Calculated properties

compound; symmetry; system; method; result
TiTa3N4; #187; same cell size and shape as TiMo3N4; DFT-LDA; density of states within about 0.2 eV of the Fermi level 0.424 states/eV per atom
ScAgGa; #187; +1.5% [1-100] uniaxial strain, lateral dimensions fixed; mBEEF; calculated band gap 0.00 eV
Hf2Sn2SeS; P4mm; -; PET-OMAD-S (machine-learned potential); "shear modulus (Hill average) 48.92 GPa; Young's modulus (Hill average) 128.3 GPa; elastic constant C11 177.8 GPa; elastic constant C12 102.4 GPa; elastic constant C13 58.01 GPa; elastic constant C33 226.3 GPa"
Cu5Sn; C2; -; MACE-MPA-0 (machine-learned potential); volume 13.6 Å³ per atom